At the PET-MAD-S 1.6 (machine-learned potential) level, Y substituting for Sc in C15 ScIr2 (space group Fd-3m) (1 in 8) shows a substitution energy of -0.2 eV.

According to DFT (PBEsol), Si substituting for As in a sheet of GeAsSe (1 in 12) (remark: doubtful) has a substitution energy of 1.0 eV.

At the r2SCAN meta-GGA level, a substitutional In impurity at the B site (In(B)) in wurtzite boron nitride (site fraction 1/36) shows a substitution energy of 9.8 eV.

At the MACE-MPA-0 (machine-learned potential) level, a substitutional Mg impurity at the Tl site (Mg(Tl)) in monoclinic TlCuPSe3 (space group P21/c) (site fraction 1/8) shows a substitution energy of -0.2 eV.

According to r2SCAN+D3(BJ)-ATM, As substituting for Si in Ca3SiO (space group Pm-3m) (1 in 7) has a substitution energy of -1.2 eV.

At the r2SCAN+D3(BJ) level, Zn substituting for Mg (next to 6 Mg and 8 Sc) in Mg5Sc6Al (space group Cmmm) (1 in 15) shows a substitution energy of -0.5 eV.

At the r2SCAN+SOC level, a substitutional In impurity at the Ga site (In(Ga)) (site 2 of 2) in tetragonal Ti12ZnGa3 (space group P4/mmm) (site fraction 1/6) (remark: doubtful: it includes the strain energy of another functional's geometry) shows a substitution energy of 0.8 eV.

According to MS-B86bl, Ru substituting for Ir in MgNbIrNi (space group F-43m) (1 in 8) (remark: doubtful: it includes the strain energy of another functional's geometry) has a substitution energy of 0.6 eV.

At the r2SCAN+D3(BJ)-ATM level, a substitutional Se impurity at the S site (Se(S)) in monoclinic KNa2PO3S (space group Cm) (site fraction 1/4) shows a substitution energy of 0.5 eV.

According to HSE06 hybrid DFT, a substitutional Ag impurity at the Zn site (Ag(Zn)) in monoclinic Mg2Cd2ZnS5 (space group Cm) (site fraction 1/5) has a substitution energy of 2.8 eV.

According to HSE06 hybrid DFT, a substitutional Cd impurity at the Nb site (Cd(Nb)) in M-yttrium orthoniobate (site fraction 1/4) has a substitution energy of 12.6 eV.

At the SevenNet-0 (machine-learned potential) level, a substitutional La impurity at the Sr site (La(Sr)) in tetragonal SrCuAs (space group I41md) (site fraction 1/10) shows a substitution energy of -0.7 eV.